First-principles data

According to r2SCAN+U, AlTi2VO6 (space group No. 1) has an electron mass (at 10° from [011]) of 6.9 m_e, an electron mass (at 10° from [11−1]) of 8.2 m_e and an electron mass (at 14° from [1−11]) of 12 m_e.
At the r2SCAN level, Y3AgO6 (space group No. 2) shows an electron mass (at 11° from b) of 1.0 m_e, an electron mass (at 6° from [10−1]) of 2.3 m_e and an electron mass (at 24° from the normal to the bc plane) of 5.9 m_e.
According to r2SCAN+rVV10, Ca2CdAs2 (space group No. 36) has an electron mass (along b) of 0.18 m_e, an electron mass (along c) of 0.18 m_e and an electron mass (along a) of 0.22 m_e.
At the r2SCAN level, KSmPdO3 (space group No. 12) shows an electron mass (along b) of 0.18 m_e and an electron mass (at 10° from a) of 28 m_e.
According to r2SCAN+rVV10, Cs3RbNa2Bi2 (space group P3m1) has an electron mass (in the ab plane) of 0.13 m_e and an electron mass (along c) of 0.20 m_e.
At the r2SCAN level, Rb2Cd2PoO6 (space group C2/m) shows an electron mass (along b) of 0.45 m_e, an electron mass (at 7° from the normal to the bc plane) of 0.47 m_e and an electron mass (at 7° from c) of 0.64 m_e.
According to r2SCAN, CsNbWO6 (space group No. 74) has an electron mass (along a) of 0.68 m_e, an electron mass (along c) of 1.3 m_e and an electron mass (along b) of 1.5 m_e.
At the r2SCAN+rVV10 level, RbPCl6 (space group No. 15) shows an electron mass (at 11° from the normal to the bc plane) of 1.9 m_e, an electron mass (at 11° from c) of 5.2 m_e and an electron mass (along b) of 5.7 m_e.
At the r2SCAN+rVV10 level, C8H8HoNO9 (space group No. 2) shows an electron mass (at 17° from [10−1]) of 2.9 m_e, an electron mass (at 6° from b) of 4.5 m_e and an electron mass (at 25° from [101]) of 5.7 m_e.
At the r2SCAN+rVV10 level, C8H30N4O12P4 (space group No. 2) shows an electron mass (along a) of 0.95 m_e, an electron mass (at 7° from the normal to the ab plane) of 1.4 m_e and an electron mass (at 9° from b) of 10 m_e.
According to r2SCAN, FrRb3Au4 (space group No. 166) has an electron mass (in the ab plane) of 0.26 m_e and an electron mass (along c) of 0.25 m_e.
At the r2SCAN level, SrRh2(P2O7)2 (space group No. 2) shows an electron mass (at 3° from [1−1−1]) of 0.68 m_e, an electron mass (at 12° from [01−1]) of 2.3 m_e and an electron mass (at 25° from the normal to the bc plane) of 14 m_e.
At the r2SCAN+rVV10 level, C12H10Cl3P (space group C2/c) shows an electron mass (at 28° from the normal to the ab plane) of 7.0 m_e, an electron mass (along b) of 7.7 m_e and an electron mass (along [10−1]) of 8.8 m_e.
At the r2SCAN+U level, BaVF5 (space group No. 15) shows an electron mass (along a) of 26 m_e and an electron mass (along b) of 32 m_e.
At the r2SCAN+rVV10 level, C6H22B10Ge2 (space group No. 13) shows an electron mass (at 2° from c) of 1.7 m_e, an electron mass (along b) of 2.6 m_e and an electron mass (at 2° from the normal to the bc plane) of 8.0 m_e.
According to r2SCAN+rVV10, CsYCdBr6 (space group No. 149) has an electron mass (in the ab plane) of 0.63 m_e and an electron mass (along c) of 1.4 m_e.
At the r2SCAN level, Cs2ZnO2 (space group No. 14) shows an electron mass (at 17° from [10−1]) of 0.38 m_e, an electron mass (along b) of 0.43 m_e and an electron mass (at 14° from [101]) of 0.45 m_e.
According to r2SCAN+rVV10, HgZr4S8 (space group No. 166) has an electron mass (in the ab plane) of 0.64 m_e and an electron mass (along c) of 7.8 m_e.
At the r2SCAN level, La2InSbO7 (space group Imma) shows an electron mass (along b) of 0.39 m_e, an electron mass (along c) of 0.40 m_e and an electron mass (along a) of 0.41 m_e.
According to r2SCAN+U, Sr3CaMn2Ti2O12 (space group No. 35) has an electron mass (along b) of 0.53 m_e, an electron mass (along a) of 0.54 m_e and an electron mass (along c) of 0.55 m_e.
At the r2SCAN level, Sr2PbPuO6 (space group No. 14) shows an electron mass (along b) of 8.8 m_e and an electron mass (at 20° from the normal to the bc plane) of 12 m_e.
According to r2SCAN+rVV10, C8H8Br2CoN2S2 (space group No. 15) has an electron mass (normal to the bc plane) of 2.4 m_e and an electron mass (along c) of 5.8 m_e.
At the r2SCAN+rVV10 level, C2H2F5N3S (space group P21/c) shows an electron mass (along b) of 1.8 m_e, an electron mass (at 2° from the normal to the ab plane) of 1.8 m_e and an electron mass (at 2° from a) of 2.6 m_e.
According to r2SCAN+U, Y2CoCrO6 (space group P21/c) has an electron mass (along a) of 2.5 m_e, an electron mass (along b) of 2.6 m_e and an electron mass (normal to the ab plane) of 11 m_e.